| formula | case | method | remark | Hirshfeld-partitioned spin magnetization on Rh [Bohr magnetons] | total magnetic moment [Bohr magnetons] |
|---|---|---|---|---|---|
| one Rh atom on free-standing graphene with a single C vacancy under 6% biaxial tensile strain | at the highest point of the minimum-energy path through the sheet | r2SCAN+rVV10 | the spin state depends on the k-mesh | 0.04 | 0 |